Task: estimate the r²SCAN ΔSCF on r²SCAN+rVV10 geometries result for a C atom (bonded to O and Co; C-O 1.14 Å, C-Co 1.73 Å) of intact adsorbed CoCp(CO)2 on monoclinic HfO₂(1̄11) fluorinated to 18.3 F atoms/nm² (adsorbed at a surface density of 0.76 × 10¹⁴ per cm²) (remark: its lab check passed, but had no case like this; the surface is metastable, as it has a lower form; a bond of the surface opens).
Answer: C 1s binding energy (referenced to the vacuum level of the adsorbate-free surface, calibrated to one measured line) 293.22 eV

Q: What does PBEsol ΔSCF on r²SCAN+rVV10 geometries give for a C atom (in C4H12NO3Si; bonded to H, N, O and C) of the adsorbed product of the step O-SiH2(NEt2)* + O3 → O-SiH2(NEtCHMe-OOOH)* (earlier: SiH2(NEt2)2 binds at O-H and loses NEt2 as HNEt2) on α-cristobalite SiO₂(101) surface with 4.9 single silanol groups per nm² (adsorbed at a surface density of 0.61 × 10¹⁴ per cm²) (remark: its lab check passed, but had no case like this; the product may have lower forms)?
A: The C 1s binding energy (referenced to the vacuum level of the adsorbate-free surface, calibrated to one measured line) is 293.01 eV.

Task: estimate the PBEsol ΔSCF on r²SCAN+rVV10 geometries result for a C atom (in CH3; bonded to 3 H, and to 2 Cu of the surface) of the adsorbed product of the step AlMe3 → AlMe2* + Me* on Cu(100) (clean surface) (adsorbed at a surface density of 0.99 × 10¹⁴ per cm²) (remark: its lab check passed, but had no case like this; the product may have lower forms).
Answer: C 1s core-level binding energy relative to E_F (calibrated against one experimental peak) 283.43 eV

Q: What does PBEsol ΔSCF on r²SCAN+rVV10 geometries give for a C atom (bonded to 3 H and C; C-C 1.52 Å) of intact adsorbed GaEt3 on beta-Si₃N₄ (0001) (clean surface) (adsorbed at a surface density of 0.67 × 10¹⁴ per cm²) (remark: its lab check passed, but had no case like this; the surface is metastable, as it has a lower form; partly dissociated, with a bond stretched by over 18%; at best metastable, as a reacted form is lower)?
A: The C 1s binding energy (referenced to the vacuum level of the adsorbate-free surface, calibrated to one measured line) is 290.79 eV.

Q: What does HSE06 ΔSCF on r²SCAN+rVV10 geometries give for a C atom (bonded to O and 2 C; one of 2 alike) of intact adsorbed 2,2,6,6-tetramethyl-3,5-heptanedione (enol) on amorphous Al2O3 with 7.2 OH per nm² (coverage 0.45 per nm²) (remark: its lab check passed, but had no case like this; one small patch, and a learned potential made the glass; the surface is metastable, as it has a lower form; less sure, as electrons probably drifted into a level that the hole pulls down)?
A: The C 1s binding energy (referenced to the vacuum level of the adsorbate-free surface, calibrated to one measured line) is 292.85 eV.

Q: What does PBEsol ΔSCF on r²SCAN+rVV10 geometries give for a C atom (bonded to 2 O and C, and to O of the surface) of intact adsorbed CF3COOH on pristine monoclinic ZrO₂(1̄11) (adsorbed at a surface density of 0.75 × 10¹⁴ per cm²) (remark: its lab check passed, but had no case like this; at best metastable, as a reacted form is lower; a bond of the surface opens)?
A: The C 1s binding energy (referenced to the vacuum level of the adsorbate-free surface, calibrated to one measured line) is 294.52 eV.